According to r²SCAN+rVV10, ZrSeTe in P3m1, trigonal has a bulk modulus B0 of 30 GPa. At the revPBE level, Ag shows a bulk modulus B0 of 81 GPa. When it is measured, the bulk modulus is 100 GPa (approximate value). According to SevenNet-0+D3(BJ) (machine-learned potential), HfSnSi2O8 in I-4m2, tetragonal has a bulk modulus B0 of 210 GPa. According to GGA-PBE, MgGeN2 in P3m1 (on the lattice of MgSiN2) has a bulk modulus B0 of 202 GPa.